According to r2SCAN ΔSCF on r2SCAN+rVV10 geometries, an O atom (in C2H3O2; bonded to C, and to La of the surface; accepting an H bond from O; one of 2 alike) of reacted acetic acid (split into C2H3O2 (on La) and H (on O)) on hydroxylated h-La₂O₃(0001) with 10.0 OH nm⁻² (areal coverage of 0.83 per square nanometer) (remark: its lab check passed, but had no case like this; one of several forms of this termination; the surface is metastable, as it has a lower form; the substrate's O line converged slowly; other products may be lower; a little less sure, as it converged slowly) has a ΔEB(O 1s) relative to the substrate line of 3.27 eV and a final-state (screening) contribution to the O 1s binding energy shift from the substrate line of 1.53 eV.

According to a collision-limit estimate on CCSD(T)//PBE0-D3(BJ), the gas-phase reaction TaF5(PH3) → TaF5 + PH3 (remark: not checked against measurements) has an upper-limit estimate of log10(k∞ / s⁻¹) at T = 200 °C of 10.6, an upper-limit estimate of log10(k∞ / s⁻¹) at T = 300 °C of 11.6 and an upper-limit estimate of log10(k∞ / s⁻¹) at T = 400 °C of 12.4.

At the DFT (r2SCAN) level, substitutionally Ce-doped MgZnO₂ (Pmc21), Ce_Mg on 3.12% of the Mg sites, 6.6×10²⁰ cm⁻³ (ordered alloy phase, periodic dopants in the neutral charge state, lattice vectors of the r2SCAN-relaxed undoped host) (remark: the same calculation in HSE06 missed its lab check) shows a spin–orbit coupling (SOC) correction to the optical mass for rigid-band filling of the pure host to the same electron density of 0.0 %.

According to rev-vdW-DF2//r2SCAN+rVV10, CF₄ adsorbed on amorphous HfO₂ with 6.7 F per nm² (molecularly adsorbed at 0.84 per nm²) (remark: not checked against measurements; one small patch, and a learned potential made the glass; the surface is metastable, as it has a lower form) has an E_slab+ads − E_slab − E_ads,free of -0.29 eV.

At the r2SCAN+rVV10 on rescaled r2SCAN geometries level, the V_Ru–F complex in cubic RuTi [Pm3̄m] (remark: not checked against measurements) shows a log10 of the vacancy concentration per host atom required to trap 50% of the F at 100 °C of -49.6, a log10 of the vacancy concentration per host atom required to trap 50% of the F at 400 °C of -27.6 and a log10 of the vacancy concentration per host atom required to trap 50% of the F at 800 °C of -17.3.

According to ωB97M-V//ωB97X-D3(BJ), the gas-phase protolysis Ru(acac)2(CO)2 + N2H4 → Ru(NH2NH)(acac)(CO)2 + Hacac (Hacac: acetylacetone (enol), acac: acetylacetonate) has an Eckart tunnelling factor κ at 100 °C for the highest TS of 1, an Eckart tunnelling factor κ at 200 °C for the highest TS of 1, an Eckart tunnelling factor κ at 300 °C for the highest TS of 1 and an Eckart tunnelling factor κ at 400 °C for the highest TS of 1.

According to LAK on r2SCAN geometries, a Ga atom (bonded to 4 O; 3.20 Å from the defect) at an O vacancy holding one H (charge +1; as H on metal; the missing O was bonded to 3 Ga; nearest metals Ga at 1.9 Å, Ga at 2.3 Å, Ga at 2.7 Å, Ga at 2.9 Å and Ga at 2.9 Å) in non-crystalline In-Ga oxide of metal composition In:Ga = 1:2 (remark: such values missed their lab check; a learned potential made the glass) has a nuclear quadrupole coupling constant C_Q of ⁷¹Ga of -20.1 MHz.

At the RPBE on r2SCAN geometries level, Sc_Ti in cubic titanium carbide [Fm3̄m] (rich limits from the elemental reference phases or the onset of spontaneous vacancy formation, neglecting secondary compound phases) (remark: not checked against measurements) shows a solution energy of Sc under Ti-rich conditions, relative to bulk Sc of 0.02 eV and a solution energy of Sc under C-rich conditions, relative to bulk Sc of -0.48 eV.

According to r2SCAN ΔSCF on r2SCAN+rVV10 geometries, a Cl atom (in Cl5Si2; bonded to Si; accepting an H bond from S; one of 5 alike) of the adsorbed product of the step S-H* + Si2Cl6 → S-Si(SiCl3)Cl2* + HCl (SiCl3 = trichlorosilyl) on zinc-blende ZnS(110), with one H2S for each top Zn, a third of them split into SH and H (coverage 0.82 per nm²) (remark: its lab check passed, but had no case like this; the surface is metastable, as it has a lower form; the product may have lower forms) has a Cl 2p3/2 binding energy (referenced to the vacuum level of the adsorbate-free surface, calibrated to one measured line) of 204.79 eV.

At the r2SCAN-D4/SMD//B3LYP-D4 with 12 explicit outer waters level, the aqueous equilibrium [Mn(C3H3O4)(H2O)4]⁺ ⇌ [Mn(C3H2O4)(H2O)4] + H⁺ (ligand, in any protonation state: malonate) (remark: the same calculation in ωB97M-V/SMD missed its lab check; the method's mean absolute error on like measurements is 2.6 log units) shows an ionisation constant pKa at 25 °C of 1.0.

According to r2SCAN-D4//ωB97X-D3(BJ), the product complex for the gas-phase ligand-exchange reaction RuHCl(CO)₃ + AlH₃ → RuH₂(CO)₃ + AlH₂Cl (spin-zero state) (remark: not checked against measurements) has a ΔH_298 with respect to the isolated reactants of -283.5 kJ/mol.

At the ωB97X-D3(BJ) level, the saddle point for the gas-phase WBr₅ + H₂O₂ → W(OOH)Br₄ + HBr protonolysis reaction (on the doublet surface) shows a distance between the H and Br atoms of the bond being made of 1.55 Å and a Mayer bond order of the incipient H···Br bond of 0.71.

According to DFT (r2SCAN), an In atom (bonded to 5 O; 3.47 Å from the defect) at interstitial H (charge -1; as H on metal; nearest metals Zn at 1.6 Å, In at 2.0 Å, In at 3.3 Å, In at 3.3 Å and Zn at 3.4 Å) in In-Ga-Zn oxide (amorphous, 5:1:6 metal atomic ratio) (remark: not checked against measurements; a learned potential made the glass; usually not the lowest form at this charge; without the cell's charged background, about 0.2 eV higher per unit of positive charge; with the core hole its sign may differ) has an initial-state chemical shift of the In 1s binding energy from its mean in the defect-free film of -0.05 eV and an In 1s BE shift (initial state only, same atom, defective minus pristine) of 0.11 eV.

According to PBEsol ΔSCF on r2SCAN+rVV10 geometries, a C atom (bonded to 3 H and O; one of 4 alike) of intact adsorbed Ti(OMe)4 on bare (010) surface of NiSi (space group Pnma, b < a and b < c) (areal coverage of 0.89 per square nanometer) (remark: its lab check passed, but had no case like this; the thin slab distorts; the surface is metastable, as it has a lower form; partly dissociated, with a bond stretched by over 18%) has an EB(C 1s) (EF = 0, calibrated to one experimental line) of 286.69 eV.

At the r2SCAN+rVV10//rev-vdW-DF2 level, the H-transfer step from adsorbed CH₃CHCHCH₂ to the Rh(100) surface, CH₃CHCHCH₂* → CH₂CHCHCH₂* + H* (remark: not checked against measurements) shows a ΔEr (each adsorbed species calculated separately) of -0.51 eV.

At the hybrid DFT (HSE06) level, a nearest-neighbor Mg_Si–As_Si pair in 4H-silicon carbide (4H polytype, charge 0, spin 1/2, on the quasi-cubic site of Si and the quasi-cubic site of Si, about C1 symmetry, nucleus: Si with 4 C at 1.85 to 1.89 Å, 1.85 Å from the atom with the most spin, the higher in isotropic coupling's size of 2 such) shows a site spin magnetisation (Voronoi-cell integration) of 0.001 electrons, an atomic s spin population ρs (PAW sphere) of -0.003 electrons, a Np↑ − Np↓ in the atom's PAW sphere of -0.008 electrons and a Nd↑ − Nd↓ in the atom's PAW sphere of 0.010 electrons.